DFT results

LaIn3S6 [P21/m, No. 11] by strained cells' stresses (r2SCAN) → longitudinal modulus, as AMSET was given it 105 GPa
Bi2SnTe4 [R-3m, No. 166], temperature: 600, bands: hse06, carriers: holes, doping: 19 by strained cells' stresses (r2SCAN+rVV10) → longitudinal modulus, as AMSET was given it 53 GPa
Ag3Sn2Si3P6 [I-43m], temperature: 900, bands: hse06, carriers: holes, doping: 19 by strained cells' stresses (r2SCAN) → longitudinal modulus, as AMSET was given it 128 GPa
Mg2Sb2Te5 [P-3m1, No. 164], temperature: 900, bands: hse06, carriers: holes, doping: 19 by strained cells' stresses (r2SCAN) → longitudinal modulus, as AMSET was given it 48 GPa
HgAs2 [P43212, No. 96] by strained cells' stresses (r2SCAN) → longitudinal modulus, as AMSET was given it 41 GPa
Ga2GeTe [I-42d, No. 122], temperature: 300, carriers: holes, doping: 19 by strained cells' stresses (r2SCAN+rVV10) → longitudinal modulus, as AMSET was given it 101 GPa
stannite-type Cu2ZnSiTe4, temperature: 600, bands: hse06, carriers: holes, doping: 19 by strained cells' stresses (r2SCAN+rVV10) → longitudinal modulus, as AMSET was given it 97 GPa